Computed values

the reactant complex of the gas-phase ligand exchange TiH3Br + BH3 → TiH4 + BH2Br, singlet
functional: r2SCAN-D4//ωB97X-D3(BJ)
remark: not checked against measurements
ΔH_298 with respect to the isolated reactants: -259.9 kJ/mol

product complex of the gas-phase reaction Mo(N(CH3)2)4 + Si(NH2)4 → Mo(N(CH3)2)3(NH2) + Si(NH2)3(N(CH3)2), singlet; second reactant: a molecular model of an amino group; surface modeled: silicon nitride
functional: r2SCAN-D4//ωB97X-D3(BJ)
remark: not checked against measurements; spin-contaminated
ΔH_298 with respect to the isolated reactants: -0.1 kJ/mol

product complex of the gas-phase protonolysis Nb(N(CH3)2)5 + HCOOH → Nb(N(CH3)2)4(HCOO) + HN(CH3)2, calculated as a singlet
functional: r2SCAN-D4//ωB97X-D3(BJ)
remark: not checked against measurements
ΔH_298 with respect to the isolated reactants: -132.6 kJ/mol

post-reaction complex for the gas-phase ligand metathesis WH3(O)Cl + SiH4 → WH4(O) + SiH3Cl, calculated as a singlet
functional: ωB97M-V//ωB97X-D3(BJ) (ωB97X-V for some structures)
remark: not checked against measurements
ΔH_298 with respect to the isolated reactants: 13.9 kJ/mol

complex between the products Pt(CH3O)2F4 and HF of the gas-phase Pt(CH3O)F5 + CH3OH protolysis, total spin 1
functional: ωB97M-V//ωB97X-D3(BJ)
remark: not checked against measurements; a species has a lower, rearranged form; strong spin-orbit coupling is left out
ΔH_298 with respect to the isolated reactants: -157.2 kJ/mol

the reactant complex of the gas-phase protolysis Al(CH3)2Cl + PH3 → Al(CH3)2(PH2) + HCl, singlet
functional: ωB97M-V//ωB97X-D3(BJ)
remark: not checked against measurements
ΔH_298 with respect to the isolated reactants: -44.8 kJ/mol

post-reaction complex for the gas-phase ligand metathesis TiF4 + SnCl4 → TiClF3 + SnCl3F, calculated as a singlet
functional: PBE0-D3(BJ)//ωB97X-D3(BJ)
remark: not checked against measurements
ΔH_298 with respect to the isolated reactants: 30.6 kJ/mol

product complex of the gas-phase reaction Hf(CH3)2Cp2 + Si(OH)3(Si(OH)3) → Hf(Si(OH)3)(CH3)Cp2 + Si(OH)3(CH3), singlet; second reactant: a molecular model of an oxygen vacancy, which is an Si-Si bond; surface modeled: silica
functional: PBE0-D3(BJ)//ωB97X-D3(BJ)
remark: not checked against measurements
ΔH_298 with respect to the isolated reactants: -104.0 kJ/mol

product complex of the gas-phase abstraction Mo((CH3)3CN)2Cl2 + CH3 → Mo((CH3)3CN)2Cl + CH3Cl, 2S+1 = 2
functional: r2SCAN-D4//ωB97X-D3(BJ)
remark: not checked against measurements
ΔH_298 with respect to the isolated reactants: 44.4 kJ/mol

the product complex of the gas-phase abstraction WH2Cp2 + O → WHCp2 + OH, triplet
functional: PBE0-D3(BJ)//ωB97X-D3(BJ)
remark: not checked against measurements; strong spin-orbit coupling is left out
ΔH_298 with respect to the isolated reactants: -337.2 kJ/mol

initial complex formed between Al(CH3)(NH2)Cl and NH3 in the gas phase before protolytic cleavage to Al(NH2)2Cl and CH4, calculated as a singlet
functional: r2SCAN-D4//ωB97X-D3(BJ)
remark: not checked against measurements
ΔH_298 with respect to the isolated reactants: -105.9 kJ/mol

reactant complex of the gas-phase insertion MoH2(EtCp)2 + SiF2 → MoH(SiHF2)(EtCp)2, calculated as a singlet
functional: ωB97M-V//ωB97X-D3(BJ)
remark: not checked against measurements
ΔH_298 with respect to the isolated reactants: -50.5 kJ/mol